Calculated properties

Y4MoAl3 (space group I4/mmm), on the lattice of Sc4MoAl3 by HSE06 => density of states within about 0.2 eV of the Fermi level 0.362 states/eV per atom
HfZrCO (space group R3m, No. 160) by WC => density of states within about 0.2 eV of the Fermi level 0.126 states/eV per atom